Calculated properties

Compound	Case	Functional	Result
planar-constrained hexagonal h-Al₀.₆₇Sc₀.₃₃N with 8.33% of the cations replaced by Ga	epitaxially strained to the (0001) plane of the wurtzite phase at -1% biaxial strain, single Al₂₈Sc₁₆Ga₄N₄₈ SQS	r2SCAN+rVV10	Q_Bader(Al), mean 2.52 e; Q_Bader(Sc), mean 1.85 e; Q_Bader(Ga), mean 1.68 e; Q_Bader(N), mean -2.22 e
random wurtzite Ga0.25Al0.75N alloy	-	r2SCAN	⟨q_Bader(Al)⟩ 2.50 e; ⟨q_Bader(Ga)⟩ 1.66 e; ⟨q_Bader(N)⟩ -2.29 e
rocksalt-structured AlN with 16.7% of its cation sites taken by Mg and 16.7% by Zr	unstressed, disorder represented by a single Al₃₂Mg₈Zr₈N₄₈ quasirandom cell	r2SCAN+rVV10	Q_Bader(Al), mean 2.53 e; Q_Bader(Zr), mean 2.35 e; Q_Bader(Mg), mean 1.71 e; Q_Bader(N), mean -2.36 e
Be and Si co-doped wurtzite AlN (25% and 25% of cation sites, respectively)	unstressed, disorder represented by a single Al₂₄Be₁₂Si₁₂N₄₈ quasirandom cell	r2SCAN+rVV10	Q_Bader(Al), mean 2.50 e; Q_Bader(Be), mean 1.73 e; Q_Bader(Si), mean 3.16 e; Q_Bader(N), mean -2.47 e
AlN (wurtzite), Gd content 33.3% of cation sites	(0001) growth plane, -2% biaxial strain, disorder represented by a single quasi-random Al₃₂Gd₁₆N₄₈ supercell	r2SCAN+rVV10	Q_Bader(Al), mean 2.48 e; Q_Bader(Gd), mean 1.84 e; Q_Bader(N), mean -2.27 e
centrosymmetric orthorhombic (Pbcn) HfO₂ with Al dopants on 3.12% and Nb dopants on 3.12% of the metal sites	unstressed, disorder represented by a single Hf₃₀AlNbO₆₄ quasirandom cell	r2SCAN+rVV10	Q_Bader(Al), mean 2.60 e; Q_Bader(Hf), mean 2.74 e; Q_Bader(Nb), mean 2.91 e; Q_Bader(O), mean -1.37 e
Al₀.₈₃Sc₀.₁₇N (wurtzite), Gd content 12.5% of cation sites	unstressed, disorder represented by a single Al₃₄Sc₈Gd₆N₄₈ quasirandom cell	r2SCAN+rVV10	Q_Bader(Al), mean 2.49 e; Q_Bader(Gd), mean 1.86 e; Q_Bader(Sc), mean 1.88 e; Q_Bader(N), mean -2.31 e
Mg and W co-doped wurtzite AlN (6.25% and 2.08% of cation sites, respectively)	unstressed, disorder represented by a single Al₄₄Mg₃WN₄₈ quasirandom cell	r2SCAN+rVV10	Q_Bader(Al), mean 2.50 e; Q_Bader(Mg), mean 1.69 e; Q_Bader(W), mean 2.52 e; Q_Bader(N), mean -2.45 e
Mg+Ti co-substituted AlN in the zinc blende structure (cation site fractions: Mg 8.33%, Ti 8.33%)	unstressed, disorder represented by a single Al₄₀Mg₄Ti₄N₄₈ quasirandom cell	r2SCAN+rVV10	Q_Bader(Al), mean 2.49 e; Q_Bader(Ti), mean 2.02 e; Q_Bader(Mg), mean 1.69 e; Q_Bader(N), mean -2.38 e
Si/C co-substituted wurtzite Al₀.₆₇Sc₀.₃₃N (8.33% of cation sites Si, 8.33% of anion sites C)	unstressed, disorder represented by a single Al₂₈Sc₁₆Si₄C₄N₄₄ quasirandom cell	r2SCAN+rVV10	Q_Bader(Al), mean 2.49 e; Q_Bader(Sc), mean 1.88 e; Q_Bader(Si), mean 3.03 e; Q_Bader(N), mean -2.29 e; Q_Bader(C), mean -2.79 e
zinc blende AlN doped with 16.7% Sb on the cation sites	unstressed, disorder represented by a single Al₄₀Sb₈N₄₈ quasirandom cell	r2SCAN+rVV10	Q_Bader(Al), mean 2.49 e; Q_Bader(Sb), mean 1.46 e; Q_Bader(N), mean -2.31 e
rocksalt-structured AlN with 25% of its cation sites taken by Mg and 12.5% by Ta	unstressed, disorder represented by a single Al₃₀Mg₁₂Ta₆N₄₈ quasirandom cell	r2SCAN+rVV10	Q_Bader(Al), mean 2.53 e; Q_Bader(Ta), mean 2.63 e; Q_Bader(Mg), mean 1.71 e; Q_Bader(N), mean -2.34 e